Calculated properties

Q: What does rSCAN give for a neutral O vacancy (VO) (site 2 of 4) in ReW2O9 (space group Cmmm, No. 65) (24-atom cell, chemical potentials of the pure elements) (remark: doubtful: it includes the strain energy of another functional's geometry)?
A: The defect formation enthalpy ΔH_f is 4.37 eV.

Task: estimate the DFT (PBE) result for substitutional Re on the W site (ReW) in C15 W2Hf (1/16 substitution).
Answer: electronic DOS in a window of about ±0.4 eV centered on the Fermi energy 0.442 states/eV per atom